DFT results

Crystal, Symmetry, Method, Remark, Result, measured
AlVC2, P3m1, MACE-MPA-0 (machine-learned potential), without LO-TO splitting, ω_max(Γ) 771 cm⁻¹, -
MgSiO₃, R3c, GW (G0W0@PBEsol), -, theoretical energy gap 8.20 eV, "MgSiO3 (enstatite, Pbca): band gap = 8.8 eV (300 K, normal-incidence specular reflectance)"